compound	space group	system	method	result
tetragonal ZrHf4Co	No. 123	[001] axis strained uniaxially by -2.4%	PBEsol+DMFT	maximum long-time d-shell magnetic moment in the paramagnetic phase 0.382 μ_B; largest instantaneous d-shell magnetic moment 1.466 μ_B; quasiparticle mass enhancement 1/Z 1.149
V3S2Se4	P3m1	-	PBEsol+DMFT	maximum long-time d-shell magnetic moment in the paramagnetic phase 0.555 μ_B; largest instantaneous d-shell magnetic moment 1.860 μ_B; quasiparticle mass enhancement 1/Z 1.576
trigonal ZrMo2SiC4	No. 156	-	PBEsol+DMFT	maximum long-time d-shell magnetic moment in the paramagnetic phase 0.092 μ_B; largest instantaneous d-shell magnetic moment 1.718 μ_B; quasiparticle mass enhancement 1/Z 1.049
cubic TiTaFePt	No. 216	-	PBEsol+DMFT	maximum long-time d-shell magnetic moment in the paramagnetic phase 1.408 μ_B; largest instantaneous d-shell magnetic moment 2.111 μ_B; quasiparticle mass enhancement 1/Z 2.718
tetragonal Cs2VBr4I2	No. 139	-	PBEsol+DMFT	maximum long-time d-shell magnetic moment in the paramagnetic phase 1.172 μ_B; largest instantaneous d-shell magnetic moment 1.783 μ_B
VFeCoNi	Pmmm	on the lattice of VRuCoNi	PBEsol+DMFT	maximum long-time d-shell magnetic moment in the paramagnetic phase 0.969 μ_B; largest instantaneous d-shell magnetic moment 2.011 μ_B; quasiparticle mass enhancement 1/Z 1.990
1T-MoS2	-	-	PBEsol+DMFT	maximum long-time d-shell magnetic moment in the paramagnetic phase 0.116 μ_B; largest instantaneous d-shell magnetic moment 1.769 μ_B; quasiparticle mass enhancement 1/Z 1.093
monoclinic Mn6Ga2Al	No. 12	-	PBEsol+DMFT	maximum long-time d-shell magnetic moment in the paramagnetic phase 3.257 μ_B; largest instantaneous d-shell magnetic moment 3.479 μ_B
rhombohedral WMn3Te8	No. 166	-	PBEsol+DMFT	maximum long-time d-shell magnetic moment in the paramagnetic phase 3.170 μ_B; largest instantaneous d-shell magnetic moment 3.389 μ_B
Ti3Co3RuAl	C2221	-	PBEsol+DMFT	maximum long-time d-shell magnetic moment in the paramagnetic phase 0.407 μ_B; largest instantaneous d-shell magnetic moment 1.588 μ_B; quasiparticle mass enhancement 1/Z 1.573
tetragonal FeIrPt6	No. 139	(001) in-plane biaxial strain of +2%	PBEsol+DMFT	maximum long-time d-shell magnetic moment in the paramagnetic phase 2.802 μ_B; largest instantaneous d-shell magnetic moment 2.974 μ_B
cubic TaCoNiGa	No. 216	-	PBEsol+DMFT	maximum long-time d-shell magnetic moment in the paramagnetic phase 0.367 μ_B; largest instantaneous d-shell magnetic moment 1.445 μ_B; quasiparticle mass enhancement 1/Z 1.406
orthorhombic Ti3WCN2	No. 44	-	PBEsol+DMFT	maximum long-time d-shell magnetic moment in the paramagnetic phase 0.072 μ_B; largest instantaneous d-shell magnetic moment 1.536 μ_B; quasiparticle mass enhancement 1/Z 1.098
tetragonal MgSc2Fe	No. 123	-	PBEsol+DMFT	maximum long-time d-shell magnetic moment in the paramagnetic phase 0.203 μ_B; largest instantaneous d-shell magnetic moment 1.660 μ_B; quasiparticle mass enhancement 1/Z 1.156
rhombohedral CuAgIrBr6	No. 146	(0001) in-plane biaxial strain of -2.4%	PBEsol+DMFT	maximum long-time d-shell magnetic moment in the paramagnetic phase 0.000 μ_B; largest instantaneous d-shell magnetic moment 0.091 μ_B; quasiparticle mass enhancement 1/Z 1.000
MoPdPt	Cmmm	-	PBEsol+DMFT	maximum long-time d-shell magnetic moment in the paramagnetic phase 0.138 μ_B; largest instantaneous d-shell magnetic moment 1.791 μ_B; quasiparticle mass enhancement 1/Z 1.098